First-principles data

RPBE on rescaled r²SCAN geometries run on PtAl2 (platinum dialuminide) in Fm-3m, H bound to the Pt vacancy (remark: not checked against measurements) finished: log10 of the vacancy-to-host-atom ratio at which half of the hydrogen is trapped at 100 °C = -8.3, log10 of the vacancy-to-host-atom ratio at which half of the hydrogen is trapped at 400 °C = -4.8, log10 of the vacancy-to-host-atom ratio at which half of the hydrogen is trapped at 800 °C = -3.2
PBEsol on rescaled r²SCAN geometries run on Ti2CN in I41/amd, H trapped at a vacancy of Ti (remark: not checked against measurements) finished: log10 of the vacancy-to-host-atom ratio at which half of the hydrogen is trapped at 100 °C = -26.2, log10 of the vacancy-to-host-atom ratio at which half of the hydrogen is trapped at 400 °C = -14.6, log10 of the vacancy-to-host-atom ratio at which half of the hydrogen is trapped at 800 °C = -9.3
RPBE on rescaled r²SCAN geometries run on NiSi (nickel monosilicide) in Pnma, H bound to the Ni vacancy (remark: not checked against measurements) finished: log10 of the vacancy-to-host-atom ratio at which half of the hydrogen is trapped at 100 °C = -4.8, log10 of the vacancy-to-host-atom ratio at which half of the hydrogen is trapped at 400 °C = -2.9, log10 of the vacancy-to-host-atom ratio at which half of the hydrogen is trapped at 800 °C = -2.0
r2SCAN run on Ti2N (dititanium nitride) in P42/mnm, H bound to the N vacancy (remark: not checked against measurements) finished: log10 of the vacancy-to-host-atom ratio at which half of the hydrogen is trapped at 100 °C = -5.7, log10 of the vacancy-to-host-atom ratio at which half of the hydrogen is trapped at 400 °C = -3.3, log10 of the vacancy-to-host-atom ratio at which half of the hydrogen is trapped at 800 °C = -2.2
PBEsol on rescaled r²SCAN geometries run on W2C (ditungsten carbide) in P-31m, H bound to the W vacancy (remark: not checked against measurements) finished: log10 of the vacancy-to-host-atom ratio at which half of the hydrogen is trapped at 100 °C = -7.4, log10 of the vacancy-to-host-atom ratio at which half of the hydrogen is trapped at 400 °C = -4.0, log10 of the vacancy-to-host-atom ratio at which half of the hydrogen is trapped at 800 °C = -2.4
r2SCAN run on V2AlC (vanadium aluminum carbide) in P63/mmc, H bound to the Al vacancy (remark: not checked against measurements) finished: log10 of the vacancy-to-host-atom ratio at which half of the hydrogen is trapped at 100 °C = -14.9, log10 of the vacancy-to-host-atom ratio at which half of the hydrogen is trapped at 400 °C = -8.4, log10 of the vacancy-to-host-atom ratio at which half of the hydrogen is trapped at 800 °C = -5.4
r2SCAN run on OsAl in Pm-3m, H trapped at a vacancy of Os (remark: not checked against measurements) finished: log10 of the vacancy-to-host-atom ratio at which half of the hydrogen is trapped at 100 °C = -11.7, log10 of the vacancy-to-host-atom ratio at which half of the hydrogen is trapped at 400 °C = -6.6, log10 of the vacancy-to-host-atom ratio at which half of the hydrogen is trapped at 800 °C = -4.3
RPBE on rescaled r²SCAN geometries run on NbAl3 (niobium trialuminide) in I4/mmm, H bound to the Nb vacancy (remark: not checked against measurements) finished: log10 of the vacancy-to-host-atom ratio at which half of the hydrogen is trapped at 100 °C = -4.3, log10 of the vacancy-to-host-atom ratio at which half of the hydrogen is trapped at 400 °C = -2.7, log10 of the vacancy-to-host-atom ratio at which half of the hydrogen is trapped at 800 °C = -2.0
RPBE on rescaled r²SCAN geometries run on TiSi2 (titanium disilicide) in Cmcm, H bound to the Si vacancy, most stable of the nonequivalent Si vacancy sites (remark: not checked against measurements) finished: log10 of the vacancy-to-host-atom ratio at which half of the hydrogen is trapped at 100 °C = -14.1, log10 of the vacancy-to-host-atom ratio at which half of the hydrogen is trapped at 400 °C = -8.0, log10 of the vacancy-to-host-atom ratio at which half of the hydrogen is trapped at 800 °C = -5.1
RPBE on rescaled r²SCAN geometries run on Re in P63/mmc, H trapped at a vacancy (remark: not checked against measurements) finished: log10 of the vacancy-to-host-atom ratio at which half of the hydrogen is trapped at 100 °C = -5.5, log10 of the vacancy-to-host-atom ratio at which half of the hydrogen is trapped at 400 °C = -3.1, log10 of the vacancy-to-host-atom ratio at which half of the hydrogen is trapped at 800 °C = -2.0
r2SCAN run on Ni2Si (dinickel silicide) in Pnma, H bound to the Ni vacancy, most stable of the nonequivalent Ni vacancy sites (remark: not checked against measurements; includes the vacancy's move to another kind of site) finished: log10 of the vacancy-to-host-atom ratio at which half of the hydrogen is trapped at 100 °C = -5.4, log10 of the vacancy-to-host-atom ratio at which half of the hydrogen is trapped at 400 °C = -3.3, log10 of the vacancy-to-host-atom ratio at which half of the hydrogen is trapped at 800 °C = -2.2
RPBE on rescaled r²SCAN geometries run on RuAl (ruthenium aluminide) in Pm-3m, H bound to the Al vacancy (remark: not checked against measurements; the lone vacancy reconstructs, with one Ru atom moved from its own site to a site of Al) finished: log10 of the vacancy-to-host-atom ratio at which half of the hydrogen is trapped at 100 °C = -8.0, log10 of the vacancy-to-host-atom ratio at which half of the hydrogen is trapped at 400 °C = -4.4, log10 of the vacancy-to-host-atom ratio at which half of the hydrogen is trapped at 800 °C = -2.8